First-principles data

crystal, space group, theory, K0 [GPa]
YSc5Rh3Pd3, Imm2, r2SCAN, 127
HgTl4S2, P-1, PET-MAD-S 1.6+D3(BJ) (machine-learned potential), 13